Simulation summary

Q: What does DFT-r2SCAN give for Al-site-doped AlSb (F-43m) with 2.7×10²⁰ Zn atoms per cm³ (1.56% of that sublattice) (periodic array of neutral dopants, at the undoped r2SCAN+rVV10 lattice) (remark: not checked against measurements)?
A: The Δ(E_V − E_F) due to SOC for the undoped host with rigid bands at the same hole concentration p is 0.101 eV.